Q: What does DFT-r2SCAN give for Cu4In3Sn3Sb2 [#160] (on the lattice of Au4In3Sn3Sb2)?
A: The D(E) averaged from about 0.4 eV below to about 0.4 eV above E_F is 0.441 states/eV per atom.

Q: What does BEEF-vdW give for Co8Pt3 [#12]?
A: The D(E) averaged from about 0.4 eV below to about 0.4 eV above E_F is 1.077 states/eV per atom, the spin polarization ratio near the Fermi energy is -64.39 % and the maximum spin magnetic moment on a single atom is 1.740 μ_B.